DFT results

r2SCAN+rVV10 gives an unsupported 5-cation-layer HfO2 (100) slab cleaved from the antipolar Pbca phase (10.0 x 5.2 x 5.0 Å reference cell for hkl, uncovered surfaces) (remark: this method missed its lab check) a percent change in the distance between cation planes 1 and 2 with respect to the bulk (counting from the side with the higher vacuum level) of -2.3 %, a percent change in the distance between cation planes 2 and 3 with respect to the bulk (counting from the side with the higher vacuum level) of 0.2 %, a percent change in the distance between cation planes 3 and 4 with respect to the bulk (counting from the side with the higher vacuum level) of -1.1 % and a percent change in the distance between cation planes 4 and 5 with respect to the bulk (counting from the side with the higher vacuum level) of 5.1 %.
r2SCAN+rVV10 predicts that a slab model of the monoclinic Hf0.5Zr0.5O2 (010) surface (P21/c, free-standing, 7 cation layers) (alternating Hf and Zr planes, bare surfaces) (remark: this method missed its lab check) has a Δd_1,2/d_bulk (cation layers counted from the surface, average of both surfaces) of -8.0 %, a Δd_2,3/d_bulk (cation layers counted from the surface, average of both surfaces) of 1.5 % and a Δd_3,4/d_bulk (cation layers counted from the surface, average of both surfaces) of -0.3 %.
r2SCAN+rVV10 gives a vacuum-separated ZrO2 (100) slab containing 6 cation planes and constructed from the non-centrosymmetric orthorhombic structure (space group Pca2_1) (unpassivated film, in-plane lattice biaxially strained by -1.5%, c is the polar axis) (remark: this method missed its lab check) a Δd_1,2/d_bulk (cation layers counted from the surface, average of both surfaces) of 1.6 %, a Δd_2,3/d_bulk (cation layers counted from the surface, average of both surfaces) of 0.9 % and a Δd_3,4/d_bulk (cation layers counted from the surface, average of both surfaces) of 0.6 %.